interstitial N2 in amorphous In-Ga-O (In:Ga = 1:5), mean over sites beside voids; HSE06 + transition-state theory with r²SCAN prefactors (remark: a learned potential made the glass; not checked against measurements; a lower hop is often missed; one hop doesn't show how mobile it is); log10 of the lowest-barrier hop's rate per second (charge 0, N2 moves to another place, at 100 °C): -14.9; log10 of the lowest-barrier hop's rate per second (charge 0, N2 moves to another place, at 250 °C): -7.2; log10 of the lowest-barrier hop's rate per second (charge 0, N2 moves to another place, at 400 °C): -2.9
single H adatom on 1L-WS2; HSE06+D3(BJ)//r²SCAN+rVV10 (remark: not checked against measurements); adsorption energy from the free atom (negative if bound): -0.407 eV
reaction C6H6* → cyclo[CCHCHCHCHCH]* + H* on Mo/Si-terminated tetragonal MoSi2(110); harmonic transition-state theory on r²SCAN+rVV10//rev-vdW-DF2 (remark: the same calculation in rev-vdW-DF2 missed its lab check on barriers); log10 of the forward rate constant in s⁻¹ (200 °C): 5.1; log10 of the forward rate constant in s⁻¹ (300 °C): 6.2; log10 of the forward rate constant in s⁻¹ (400 °C): 7.0; log10 of the backward rate constant in s⁻¹ (300 °C, per site at unit coverages): 6.4; log10 of the reaction probability per collision from the gas (300 °C): -2.5
bulk La2O3 crystal in P-3m1, etch reaction 1/2 La2O3(s) + 3 HCl(g) + 2 pyridine(g) → LaCl3(py)2(g) + 1.5 H2O(g) (py = pyridine); RPBE//r²SCAN+rVV10 (remark: only r2SCAN+rVV10 has a lab check's verdict); overall reaction energy per atom removed: -2.31 eV
zero-bias junction of FE HfO2(001) (Pca2_1) with N-terminated VN(111) on both sides, 8 cation planes thick, rock-salt VN strained to fit the film, abrupt single-domain model, polarization counted from cubic fluorite; r²SCAN+rVV10 (remark: the same calculation in HSE06 missed its lab check; an electrode reconstructed); hole barrier (interface that the polarization points toward): 0.66 eV
Si2H6* → 2 SiH3* on Si-terminated NbSi2(10-12) with 5.2 nm⁻² of preadsorbed I, 1.53 nm² cell; harmonic transition-state theory on rev-vdW-DF2 (remark: this method missed its lab check on clean surfaces' barriers; the layer rearranges into a higher form than its reference, and a lower one may exist; any barrier to entering the layer is left out; no saddle, and the path may rise further); log10 of the reaction probability per collision from the gas (300 °C, if the layer doesn't block it): -14.8
amorphous SiO2 surface carrying 4.1 × 10¹⁴ OH/cm², band of the O-H stretch of OH bonded to Si (one mode per cell) at the reacting site after the step O-H* + O-Ru(EtCp)* → (O)2Ru* + EtCpH (earlier: Ru(EtCp)(dmpd) binds at O-H and loses dmpd as Hdmpd; dmpd = 2,4-dimethylpentadienyl), 1.5 nm² cell; r²SCAN+rVV10 (remark: such values missed their lab check in r2SCAN+rVV10; one small patch, and a learned potential made the glass; the product may have lower forms); harmonic wavenumber: 3822 cm-1; anharmonic wavenumber (Morse estimate): 3634 cm-1; harmonic wavenumber with D in place of H: 2785 cm-1
the aqueous cleavage of the Si-C bond of SiF3-C6H5 (a cluster model of a low-k film, as made or after a plasma) by F⁻, 3 further explicit waters, etchant at 1 mol/L, associative path; ωB97M-V/SMD//B3LYP-D4 (remark: this method missed its lab check; no saddle was found, so a constrained structure stands in for it); electronic energy of the first transition state relative to the separated reactants (Si-F forms): -27.0 kJ/mol
Ag in Fm-3m, C trapped at a vacancy, C next to 6 Ag, including the vacancy's formation, C taken from CH4 with release of H2; DFT (r2SCAN) (remark: not checked against measurements; a site further from the vacancy may bind it more); solution energy (without zero-point energy): 6.21 eV; solution energy (with zero-point energy): 5.62 eV
tetragonal (P4mm) BaTiO3(001) sandwiched between short-circuited Cr(001) electrodes, 16 cation planes thick, ending in TiO2 below and BaO above, bcc Cr strained to fit the film, abrupt single-domain model, polarized away from the top interface, at the interface that the polarization points toward; r²SCAN+rVV10 (remark: not checked against measurements); areal density of contacts from the film's O to the electrode's Cr: 12.7 per nm²; shortest length of contacts from the film's O to the electrode's Cr: 1.88 Å; mean length of contacts from the film's O to the electrode's Cr: 1.88 Å; areal density of contacts from the film's Ti to the electrode's Cr: 31.8 per nm²; shortest length of contacts from the film's Ti to the electrode's Cr: 2.68 Å; mean length of contacts from the film's Ti to the electrode's Cr: 2.76 Å
amorphous In-Ga-Zn oxide (In:Ga:Zn = 2:1:3), O atom (neighbours Ga at 1.85 Å (which has 4 O), Zn at 2.08 Å (4 O), Zn at 2.15 Å (4 O), In at 2.17 Å (6 O); 2.29 Å from the defect) at an O vacancy holding one H (charge +1; as H on metal; the missing O was bonded to 1 Ga and 2 Zn; nearest metals Ga at 1.8 Å, Zn at 1.9 Å, Zn at 2.1 Å, Zn at 2.9 Å and Ga at 3.3 Å); LAK ΔSCF on r²SCAN geometries (remark: not checked against measurements; a learned potential made the glass; without the cell's charged background, about 0.2 eV higher per unit of positive charge); core-level O 1s binding-energy shift (relative to its element's mean in the defect-free film): 0.17 eV
a-In-Zn-O (cation ratio In:Zn = 1:2), In atom (bonded to 5 O; 3.67 Å from the defect) at interstitial H (charge +1; as a hydroxyl; nearest metals Zn at 2.2 Å, In at 2.5 Å, In at 2.7 Å, Zn at 2.8 Å and Zn at 2.9 Å); DFT (r2SCAN) (remark: not checked against measurements; a learned potential made the glass; without the cell's charged background, about 0.2 eV higher per unit of positive charge; with the core hole its sign may differ); initial-state In 1s binding-energy shift (relative to its element's mean in the defect-free film): 0.17 eV; initial-state In 1s binding-energy shift (relative to the same atom without the defect): -0.10 eV